With PBEsol, we obtain for LaPtPdIn in R3m a N(E) within ~0.2 eV of EF of 0.507 states/eV per atom, a mean carrier speed at the Fermi energy of 5.631 10⁵ m/s, a Voigt–Reuss–Hill shear modulus of 34.28 GPa, an aggregate Young's modulus Y (VRH) of 91.38 GPa, a second-order elastic constant C11 of 163.4 GPa and a second-order elastic constant C12 of 86.14 GPa. With PBEsol+D3, we obtain for the (100) face of BaAu₂GaAl in I4̄m2 (8.9 Å thick film) a N(E) within ~0.2 eV of EF of 0.708 states/eV per atom.